Computed values

When Ag2CdGeTe2Se2 [C2] is calculated with r2SCAN+rVV10, the density is 5.92 g/cm³, the energy above competing phases is 34 meV/atom and the cohesive energy is 3.01 eV/atom.
When K3AlF6 [Fm-3m] is calculated with r²SCAN, the density is 2.75 g/cm³, the energy above competing phases is 18 meV/atom and the cohesive energy is 4.56 eV/atom.